First-principles data

When ZnMn3Fe8O16 (R3m) is calculated with r2SCAN+U, the nearest neighbours (Zn–O) is 1.98 Å, the nearest neighbours (Mn–O) is 2.00 Å and the nearest neighbours (Fe–O) is 2.03 Å.
When SrSb2O4 (C2/m) is calculated with r2SCAN+rVV10, the nearest neighbours (Sb–O) is 1.91 Å and the nearest neighbours (Sr–O) is 2.48 Å.
When K2InMoF6 (Pmmn) is calculated with r2SCAN+U+rVV10, the nearest neighbours (Mo–F) is 2.02 Å, the nearest neighbours (In–F) is 2.36 Å and the nearest neighbours (K–F) is 2.63 Å.
When SmSbO4 (P2_1/c) is calculated with r²SCAN, the nearest neighbours (Sb–O) is 1.94 Å and the nearest neighbours (Sm–O) is 2.28 Å.
When Ag2HgGeTe3Se (Cm) is calculated with r2SCAN+rVV10, the nearest neighbours (Ge–Se) is 2.37 Å, the nearest neighbours (Ag–Se) is 2.59 Å, the nearest neighbours (Ge–Te) is 2.62 Å and the nearest neighbours (Hg–Te) is 2.81 Å.
When stephanite (Ag5SbS4) is calculated with r²SCAN, the nearest neighbours (Sb–S) is 2.45 Å and the nearest neighbours (Ag–S) is 2.48 Å.
When CuNbF6 (Fm-3m) is calculated with r²SCAN, the nearest neighbours (Nb–F) is 1.92 Å and the nearest neighbours (Cu–F) is 2.15 Å.
We ran r²SCAN on ordered Cd0.8Zn0.2O (I4) and found that its nearest neighbours (Zn–O) is 2.14 Å and its nearest neighbours (Cd–O) is 2.29 Å.
When Sr2ZnWO6 (Fm-3m) is calculated with r²SCAN, the nearest neighbours (W–O) is 1.91 Å, the nearest neighbours (Zn–O) is 2.06 Å and the nearest neighbours (Sr–O) is 2.81 Å.
When Cu2HgSnTe2Se2 (C2) is calculated with r2SCAN+rVV10, the nearest neighbours (Cu–Se) is 2.40 Å, the nearest neighbours (Cu–Te) is 2.57 Å, the nearest neighbours (Sn–Se) is 2.60 Å and the nearest neighbours (Hg–Se) is 2.70 Å.
We ran r²SCAN on Cd5ZnO6 (C2/m) and found that its nearest neighbours (Zn–O) is 2.15 Å and its nearest neighbours (Cd–O) is 2.30 Å.
We ran r²SCAN on BaGdO3 (R-3c) and found that its nearest neighbours (Gd–O) is 2.22 Å and its nearest neighbours (Ba–O) is 2.71 Å.
We ran r2SCAN+U on Co2GeO4 (R-3m) and found that its nearest neighbours (Ge–O) is 1.77 Å and its nearest neighbours (Co–O) is 2.09 Å.
We ran r²SCAN on LaBi5O9 (Cm) and found that its nearest neighbours (Bi–O) is 2.04 Å and its nearest neighbours (La–O) is 2.48 Å.
When Zn(N3)2 (P2_1/c) is calculated with r2SCAN+rVV10, the nearest neighbours (N–N) is 1.13 Å and the nearest neighbours (Zn–N) is 1.97 Å.
We ran r²SCAN on CaTi3O7 (Pnma) and found that its nearest neighbours (Ti–O) is 1.66 Å and its nearest neighbours (Ca–O) is 2.27 Å.
When MnPd3O6 (Cmmm) is calculated with r2SCAN+U, the nearest neighbours (Pd–O) is 1.96 Å and the nearest neighbours (Mn–O) is 2.19 Å.
We ran r²SCAN on Hf2N2Se (P6_3/mmc) and found that its nearest neighbours (Hf–N) is 2.13 Å and its nearest neighbours (Hf–Se) is 2.89 Å.
We ran r²SCAN on tetragonal Ruddlesden-Popper Sr3Hf2O7 (I4/mmm) and found that its nearest neighbours (Hf–O) is 2.05 Å and its nearest neighbours (Sr–O) is 2.40 Å.
When Mg3Ta2O8 (C2/c) is calculated with r²SCAN, the nearest neighbours (Ta–O) is 1.89 Å and the nearest neighbours (Mg–O) is 1.95 Å.
We ran r²SCAN on BeZnSn2As4 (I-42m) and found that its nearest neighbours (Be–As) is 2.28 Å, its nearest neighbours (Zn–As) is 2.47 Å and its nearest neighbours (Sn–As) is 2.62 Å.
When Ag6PtF12 (R-3) is calculated with r²SCAN, the nearest neighbours (Pt–F) is 1.95 Å and the nearest neighbours (Ag–F) is 2.18 Å.
We ran r²SCAN on YSbF8 (P21/m) and found that its nearest neighbours (Sb–F) is 1.85 Å and its nearest neighbours (Y–F) is 2.19 Å.
We ran r2SCAN+rVV10 on InAlS3 (Cmc2_1) and found that its nearest neighbours (Al–S) is 2.22 Å and its nearest neighbours (In–S) is 2.54 Å.
When InSnSe3 (P-1) is calculated with r2SCAN+rVV10, the nearest neighbours (Sn–Se) is 2.68 Å and the nearest neighbours (In–Se) is 2.69 Å.
When Ca2AlF7 (Pnma) is calculated with r²SCAN, the nearest neighbours (Al–F) is 1.78 Å and the nearest neighbours (Ca–F) is 2.24 Å.
We ran r²SCAN on TlCr2V3S8 (Cm) and found that its nearest neighbours (V–S) is 2.32 Å, its nearest neighbours (Cr–S) is 2.36 Å and its nearest neighbours (Tl–S) is 3.28 Å.
We ran r2SCAN+rVV10 on SrGa2Se4 (Cccm) and found that its nearest neighbours (Ga–Se) is 2.40 Å and its nearest neighbours (Sr–Se) is 3.22 Å.
When Cd(OH)Cl (P6_3mc) is calculated with r2SCAN+rVV10, the nearest neighbours (O–H) is 0.97 Å, the nearest neighbours (Cd–O) is 2.26 Å and the nearest neighbours (H–Cl) is 2.65 Å.
We ran r²SCAN on InW3O9 (P6mm) and found that its nearest neighbours (W–O) is 1.89 Å and its nearest neighbours (In–O) is 2.84 Å.
We ran r²SCAN on Na10Be4Si4O17 (P-43m) and found that its nearest neighbours (Si–O) is 1.59 Å, its nearest neighbours (Be–O) is 1.63 Å and its nearest neighbours (Na–O) is 2.27 Å.
When NdS2 (P2_1/c) is calculated with r²SCAN, the nearest neighbours (S–S) is 2.14 Å and the nearest neighbours (Nd–S) is 2.85 Å.